DFT results

At the r2SCAN with semicore states level, an O atom (bonded to 3 In and 1 Ga at 1.88 to 2.23 Å) in amorphous In-Ga-Zn oxide (In:Ga:Zn = 5:1:3) (defect-free, quenched sample 3) (remark: such values missed their lab check; a learned potential made the glass) shows a nuclear quadrupole coupling constant C_Q of ¹⁷O of -2.33 MHz. At the ωB97M-V//ωB97X-D3(BJ) level, the vapor-phase oxidative addition (OA) step RhCl(CO)2 + SiH2Cl2 → Rh(SiH2Cl)Cl2(CO)2 (remark: this method missed its lab check on transition metals' reaction enthalpies) shows a reaction enthalpy ΔHr (298 K) of -39.2 kJ/mol, a ΔrG(100 °C, 1 bar) of 25.9 kJ/mol, a ΔrG(200 °C, 1 bar) of 43.9 kJ/mol, a ΔrG(300 °C, 1 bar) of 61.8 kJ/mol and a ΔrG(400 °C, 1 bar) of 79.5 kJ/mol. According to rev-vdW-DF2 with HSE06 band edges, Mg_In in zinc-blende indium(III) antimonide (Δμi = 0 for all elements, relative to the elemental phases) (remark: an unsure finite-size correction; not checked against measurements) has a defect formation enthalpy with the Fermi energy at midgap of -0.09 eV and an energetically most favorable charge state, Fermi level halfway between VBM and CBM of -1 e. At the r2SCAN+rVV10 level, Sc-doped tetragonal (P42/nmc) Hf0.5Zr0.5O2 with Sc on 6.25% of cation sites and compensating vacancies on 1.56% of O sites (εxx = εyy = +1% referred to the polar phase's (111) plane, this phase's own lowest-energy orientation, one SQS realization, Hf15Zr15Sc2O63) (remark: not checked against measurements; the tetragonal cell is distorted, and is tetragonal only on average) shows an ε∞ (mean) of 4.86. According to rev-vdW-DF2, SiF2I2* dissociation to SiF2I* + I* over the Ru/Si-terminated CsCl-type RuSi(110) slab (remark: this method missed its lab check; it probably has a faster way to split) has an apparent activation energy relative to the gas-phase reactant of -0.69 eV. According to transition-state theory on r2SCAN+rVV10, the reaction SiHCl3(g) → SiHCl2* + Cl* (dissociative adsorption) at the two atoms of one dimer (bare Si and bare Si) on H-precovered Si0.5Ge0.5(001)-(2×1), reaction site excepted, under −2.0% epitaxial strain to match Si (lateral cell area of 2.36 nm²) (remark: this method missed its lab check on barriers; one random arrangement of the alloy) has a base-10 logarithm of the rate constant (s⁻¹) at 800 °C, with the adsorbed state as the initial state of 10.6 and a base-10 logarithm of the rate constant (s⁻¹) at 1000 °C, with the adsorbed state as the initial state of 10.8. At the r2SCAN+rVV10 level, one HCl molecule in organosilicate glass (SiCOH) in porous form (methyl:Si = 2:3, cell formula Si27C18O45H54) (TS at the bottleneck of a single cell, center 3.18 Å from the nearest atom of the guest-free glass, closest contact d(H···H) = 2.12 Å) (remark: the glass is a bond-switching model; the top is approximate, as no saddle converged) shows a rigid-host harmonic ω_max of the guest of 2870 cm^-1, a 2nd highest harmonic frequency of the guest (host atoms fixed) of 240 cm^-1, a 3rd highest harmonic normal-mode frequency of the gas species with the glass network fixed of 190 cm^-1, a harmonic vibrational frequency of the guest's 4th highest mode with the glass atoms frozen of 70 cm^-1 and a harmonic vibrational frequency of the guest's 5th highest mode with the glass atoms frozen of 30 cm^-1. According to r2SCAN-D4//ωB97X-D3(BJ), gaseous SiFBr2I (name: dibromofluoroiodosilane) (remark: this method's mean absolute error is over its lab check's limit) has a vertical IP of 9.74 eV. At the rev-vdW-DF2 level, adsorbed CH3CH2CH2C on Si-terminated Mo3Si(110) (remark: this method missed its lab check) shows a formation energy w.r.t. CH4(g) + H2(g) of 2.88 eV. According to B3LYP-D4/C-PCM, the second intermediate in the aqueous cleavage of the Sn-O bond of Sn(CH3)(OH)2-OSn(OH)2CH3 (a cluster model of a tin-oxo resist) by two HF (3 further explicit waters, etchant at 1 mol/L, its parts already together, a path on which the metal first binds the new group; at this point: with the bond whole and a new group other than water on the metal) has a Sn–O_LG distance (LG: leaving group) of 1.991 Å, a Sn–F bond distance (new bond) of 2.074 Å and an angle between the newly formed bond and the leaving-group bond of 91 °. According to scalar-relativistic Hartree-Fock, a pair of neutral Fe and Ag atoms in vacuum (lowest-energy state found, zero impact parameter, as a function of c.m. collision energy) (remark: not checked against measurements) has a turning-point distance for a collision energy of 1000 eV of 0.606 Å and a turning-point distance for a collision energy of 3000 eV of 0.4301 Å. At the PBE0-D3(BJ) level, the gas-phase reaction [AlMeCl2]2 → 2 AlMeCl2 shows a ΔH_298K of dissociation of 132.6 kJ/mol and a molar reaction entropy Δ_rS_m at 298 K and 1 bar of 175 J/(mol K). According to DFT (PBEsol), the band of the symmetric C-H stretch of CH3 bonded to Si (3 modes per cell) at the reacting site after the step N-H* + SiMe3(NMe2) → N-SiMe3* + HNMe2 on Si(100)-(2×1), with one NH2 and one H on each dimer, and every NH2 on the same side of the row (1.2 nm² cell) (remark: not checked against measurements; the product may have lower forms; rough, from few k-points) has a per-cell infrared absorption intensity summed over x and y in the surface plane of 13 km/mol. At the transition-state theory on HSE06-D3(BJ)//r2SCAN+rVV10 level, (cyclopentadienyl)tris(dimethylamido)hafnium adsorbed on a full inhibitor layer of pivalic acid (bound by tBuCOOH + NH2* → C5H9O2* + NH3; 3.4 per nm²) on a-Si3N4 surface bearing 4.3 NH2 groups and 4.3 NH groups per nm² (supercell area 1.16 nm², p_gas = 10 Pa) (remark: not checked against measurements; one patch of a glass that a learned potential made; the slab has a lower form; with estimated vibrations) shows a log₁₀ of the equilibrium fractional surface coverage of the undissociated molecule at 250 °C, reactions excluded of -8.9. At the r2SCAN+rVV10 level, the reaction O-[C3H9Si]* + Ta(NtBu)(NMe2)3 → O-Ta(NtBu)(NMe2)2* + [C3H9Si]NMe2 (Ta(NtBu)(NMe2)3 = (tert-butylimido)tris(dimethylamido)tantalum) at a full inhibitor layer of (dimethylamino)trimethylsilane (bound by SiMe3(NMe2) + H* → SiC3H9* + C2H7N; 0.7 per nm²) on methylated amorphous SiO2 with 2.8 Si-CH3/nm² and 1.4 OH/nm² (model of SiOCH) (slab cell with a surface area of 1.45 nm²) (remark: not checked against measurements; one patch of a glass that a learned potential made; the slab may have a lower form) shows a reaction energy to the adsorbed products, relative to the separated reactants of -0.46 eV and an energy of the separated products relative to the separated reactants of -0.34 eV. At the r2SCAN ΔSCF on HSE06 geometries level, a Ga atom (bonded to 3 O at 1.93 to 2.09 Å and 2 As at 2.58 to 2.64 Å; 0.1 Å into the GaAs from the interface) in a stack of Al2O3 on Ga-terminated GaAs(001) (remark: atoms' shifts narrowly missed their lab check; one small model of the interface) shows a Ga 2p BE shift (reference: mean peak position inside the GaAs) of 0.49 eV. At the rev-vdW-DF2 level, solid In2(C6H9F3NO)2(Me)4 (C6H9F3NO has SMILES CC(C)(C)N=C([O-])C(F)(F)F) (molecular crystal (hypothetical), prototype: Al analogue, space group: P21/c, f.u. per primitive cell: 2, disorder: approximated by an ordered model) shows a D_calc of 1.793 g/cm³ and a unit-cell length along the unique axis of 15.262 Å. At the HSE06+D3(BJ) level, an O dangling bond (backed by three Hf) near the interface of amorphous HfO2 on monolayer MoS2 (1.5 Å into the amorphous HfO2 from interface 2) (remark: one site in one model; the defect moves or rebonds away from this site; this method missed its lab check) shows a Fermi level at the +1/-1 charge-state crossover, relative to the monolayer MoS2 VBM of 0.59 eV, a transition level below conduction band of monolayer MoS2 (+1/-1) of 1.53 eV, an ε(+1/-1) − E_VBM, a-HfO2 of 1.49 eV and a trap level (+1/-1) below EC of a-HfO2 of 4.06 eV. According to RPBE, Ta (tantalum metal) (Im-3m) (constant negative pressure, P = −2 GPa) has a unit-cell parameter a of 3.350 Å. Measurements on Ta (bcc, Im-3m) at ambient pressure find a = 3.3 Å (bulk). According to r2SCAN + transition-state theory with r2SCAN vibrations, Al3Y (P6_3/mmc) (0.2 atomic percent excess aluminum) (remark: this method missed its lab check on diffusion in compounds; a lower path may exist) has an Ea of Y net-transport diffusivity (not tracer) at 300 °C, ⊥ c of 3.66 eV, a log10 of the mass-transport (not tracer) diffusion coefficient of Y in cm²/s at 100 °C in the basal plane of -51.9, a log10 of the mass-transport (not tracer) diffusion coefficient of Y in cm²/s at 300 °C in the basal plane of -34.6, a log10 of the mass-transport (not tracer) diffusion coefficient of Y in cm²/s at 400 °C in the basal plane of -29.9, a basal-plane Arrhenius prefactor of the net-transport diffusivity of Y, not tracer of 0.003 cm²/s and an activation volume for net-transport (non-tracer) diffusion of Y in the basal plane of 1.23 atomic volumes. At the PBE0-D3(BJ)//ωB97X-D3(BJ) level, gas-phase negative ion formation via e⁻ + CClBr2I → CBr2I⁻ + Cl (remark: not checked against measurements) shows a thermochemical reaction threshold ΔE(0 K) of 0.55 eV. According to r2SCAN+rVV10, OH adsorbed on hydroxylated monoclinic HfO2(-111), with 2.3 terminal OH, 2.3 bridging OH and 2.3 H2O per nm² (coverage 0.76 per nm², intact) has a shortest bond length between an O atom of the adsorbate and an Hf atom of the surface of 2.14 Å, a shortest O-H···O hydrogen bond length, from surface H to acceptor O of 2.03 Å and a largest change in O-H bond length on adsorption of -0.006 Å. At the harmonic transition-state theory on r2SCAN+rVV10//rev-vdW-DF2 level, AlHI(a) → AlH(a) + I(a) on the Cu(111) facet (remark: the same calculation in rev-vdW-DF2 missed its lab check on barriers) shows a common logarithm of the rate constant of the back reaction in s⁻¹ per site, at 300 °C and unit coverages of 11.4. At the transition-state theory on r2SCAN+rVV10 level, the reaction OH* + BuSH → SBu* + H2O (BuSH = butanethiol) on Ru(0001) surface covered by disordered RuO2 with 3.8 OH/nm² (Ru native-oxide model) (supercell area 1.57 nm², p_gas = 10 Pa) (remark: this method missed its lab check on sticking probabilities; one patch of a glass that a learned potential made) shows an Arrhenius activation energy at 250 °C, relative to the adsorbed state of 0.89 eV, a lg(A/s⁻¹) for the forward reaction of the adsorbed reactant, T = 250 °C of 12.9, a log10 of the surface reaction rate constant relative to the adsorbed state, k in s⁻¹, T = 250 °C of 4.3, a log10 of the reverse rate constant in s⁻¹ at 250 °C of 1.3 and a lg of the reactive collision probability at the surface at 250 °C of 0.0.